DFT results

vdW-DF2 predicts that a (100)-oriented surface of BaCuSeF (space group P4/nmm) (6.2-Å-thick slab) (remark: doubtful: it includes the strain energy of another functional's geometry) has a surface energy of 0.5 J m⁻².

DFT-PBEsol predicts that a (11-20)-oriented surface of Ta4Mo3 (space group R3m) (11.3-Å-thick slab) has a surface energy of 2.9 J m⁻².

SevenNet-0 (machine-learned potential) gives the (001) surface of VPtB (space group Cmcm) (4.4 Å film) a surface energy of 2.6 J m⁻².

DFT-r2SCAN gives a (010)-oriented surface of Zr2FeSi2 (space group C2/m) (3.9-Å-thick slab) (remark: doubtful: the cells may be in different spin or electronic states, so their differences needn't come from the stated change) a surface energy of 2.5 J m⁻².

GAM gives a (11-20)-oriented surface of In2TeSe (space group R-3m) (6.4-Å-thick slab) a surface energy of 0.2 J m⁻².

DFT-r2SCAN predicts that a (110)-oriented surface of Ag4Sn (space group I4/m) (9.2-Å-thick slab) has a surface energy of 1.0 J m⁻².

PET-MAD-S 1.6 (machine-learned potential) predicts that a (100)-oriented surface of B2NP (space group Pmn21) (12.9-Å-thick slab) has a surface energy of 0.1 J m⁻².

DFT-HSE06 predicts that the (11-20) surface of Bi2SbTe (space group R-3m) (11.5 Å film) (remark: doubtful: it includes the strain energy of another functional's geometry) has a surface energy of 0.2 J m⁻².

optPBE-vdW gives a (001)-oriented surface of Sc3PdGe3 (space group C2/m) (12.3-Å-thick slab) (remark: doubtful: it includes the strain energy of another functional's geometry) a surface energy of 1.4 J m⁻².

DFT-PBEsol gives a (001)-oriented surface of YFe4Sn6 (space group I-42m) (4.7-Å-thick slab) a surface energy of 1.3 J m⁻².

DFT-HSE06 gives a (100)-oriented surface of Cu2ZnAl2 (space group Pmmn) (6.1-Å-thick slab) (remark: doubtful: it includes the strain energy of another functional's geometry) a surface energy of 1.3 J m⁻².

HSE03 gives the (101) surface of Sc5PtAu4 (space group P4/mmm) (9.9 Å film) (remark: doubtful: it includes the strain energy of another functional's geometry) a surface energy of 1.5 J m⁻².